Simulation summary

* bixbyite indium sesquioxide (Ia-3), Zn substituting for In (Zn(In)), charge +1, spin 1, on the In site with 6 O at a mean 2.19 Å, about C2 symmetry, nucleus: In with 6 O at 2.12 to 2.27 Å, 2.27 Å from the atom with the most spin, mean of 2 alike: HSE (remark: a lower, rearranged state exists; the isotropic part lacks core polarization) indium-115 isotropic HFC constant -26.4 MHz, ¹¹⁵In dipolar hyperfine coupling T (A∥ = A_iso + 2T) -1.06 MHz